Computed values

clean Ru(0001) surface, MoO2Cl2 adsorbed, 1.01 nm² of surface per supercell
functional: r²SCAN+rVV10
remark: the adsorbed molecule has a nearly broken bond
shortest Mo–Ru distance between the molecule and the surface (Mo in the molecule, Ru in the surface): 2.47 Å
shortest O–Ru distance between the molecule and the surface (O in the molecule, Ru in the surface): 2.05 Å
shortest Cl–Ru distance between the molecule and the surface (Cl in the molecule, Ru in the surface): 2.52 Å
maximum fractional increase in the molecule's Mo-Cl bond length upon adsorption: 22 %
net Bader charge on the adsorbed molecule: -1.21 e